Computed values

Formula & Case & Functional & Remark & Transition-state H–O distance (reacting atoms) [angstrom] & Transition-state C–O distance (reacting atoms) [angstrom] & Transition-state C–H distance (reacting atoms) [angstrom] \\
\hline
amorphous SiO2 with 4.1 OH per nm² & reaction [C8H10O2Si]H* + RuO4 → [C8H10O2Si]ORuO2(OH)* at a full inhibitor layer of trimethoxy(phenyl)silane (bound by SiPh(OMe)3 + H* → SiC8H11O2* + CH4O; 2.1 per nm²), 1.45 nm² cell & r2SCAN+rVV10 & one patch of a glass that a learned potential made; the slab has a lower form & 1.17 & 2.56 & 1.41 \\